We ran r²SCAN on Na2Pd3O4 [Immm] and found that its electron effective mass along [010] is 0.92 m₀, its effective mass of electrons along the crystallographic a axis is 3.3 m₀ and its electron mass parallel to the c-axis is 44 m₀.

We ran HSE06 on orthorhombic Rb2KGaAs2 [Ibam] and found that its theoretical band-gap energy is 1.24 eV.

We ran r2SCAN+rVV10 on antimony-121 Mössbauer spectra of cubic BaIrSb [P213] and found that its antimony isomer shift referenced to InSb is 1.77 mm/s, its Sb quadrupole coupling constant is -7.05 mm/s, its main component V_zz of the EFG tensor at Sb is 16.1 ×10²¹ V/m² and its η of the EFG at Sb is 0.00.

We ran r2SCAN shifted to the HSE06 gap on monoclinic Cs2GaP3O10 [P21/c] and found that its energy at which direct absorption first reaches 1 per micrometre is 7.29 eV, its theoretical E_onset − E_g is 0.98 eV, its energy at which direct absorption first reaches 10 per micrometre is 8.36 eV, its direct optical absorption coefficient α at λ = 589 nm is 0.00 per μm and its limiting efficiency of a 0.5-micrometre-thick solar cell based on the direct absorption spectrum is 0.0 %.